crystal	symmetry	system	functional	remark	top optical phonon [cm-1]
rhombohedral As1 Ba1 I1 Sr1	R3m, No. 160	(11-20) in-plane biaxial strain of +0.8%	hybrid DFT (HSE06)	without LO-TO splitting	146
rhombohedral Al3 As5 B2	R3m, No. 160	(10-10) in-plane biaxial strain of -2.4%	PET-OMat-S (machine-learned potential)	without LO-TO splitting	682
rhombohedral Al2 Co3 Mo3	R32, No. 155	under 4 GPa pressure	DFT-PBEsol	without LO-TO splitting	349
PtCd5	Cmmm	-	DFT-PBEsol	without LO-TO splitting	151
monoclinic Au5 Ta1	C2/m, No. 12	under 9 GPa pressure	PET-OMAD-S (machine-learned potential)	without LO-TO splitting	177
trigonal In2 Pt2 Sn1	P-3m1, No. 164	-	DFT-PBEsol	without LO-TO splitting	174
orthorhombic Br1 Cl5 Ge1 K1 Tl1	Imm2, No. 44	-	DFT-PBEsol	without LO-TO splitting	303
Cd2Zn3	P-3m1	-	DFT-PBEsol	without LO-TO splitting	203
rhombohedral Fr1 I2 K1	R-3m, No. 166	-	DFT (r2SCAN)	without LO-TO splitting	104
monoclinic Hg1 Se2 Zn1	Cm, No. 8	under uniaxial strain of +1% in the [001] direction	DFT-PBEsol	without LO-TO splitting	206
orthorhombic As1 Nb3 Sb3 Ta1	Pmm2, No. 25	-	PET-OMat-S (machine-learned potential)	without LO-TO splitting	244
LaPt3B	P4mm	-	PET-OMAD-S (machine-learned potential)	without LO-TO splitting	517
Ag3Ga	Pm-3m	-	WC	without LO-TO splitting	182
monoclinic Br2 Ge1 I2 In2	C2/m, No. 12	constrained to the In2SnBr2I2 lattice	DFT (r2SCAN)	without LO-TO splitting	124
rhombohedral Ag2 Cl6 Pb1 Sn1	R3, No. 146	-	DFT-PBEsol	without LO-TO splitting	223
Al4As3Bi	P-43m	-	PET-OMAD-S (machine-learned potential)	without LO-TO splitting	364